Computed values

compound  space group  system  functional  calculated bandgap energy [eV]
CsTl₂I₃  P3̄m1  -  PBEsol0  3.8
SrCaPt2Ga  Imm2  -1% biaxial strain in the (010) plane  HSEsol  0.0
BaBi₂O₄  C2/m  -  TASK  3.9
Ba₂AuO₂I  R3̄m  -  DFT-PBEsol  2.1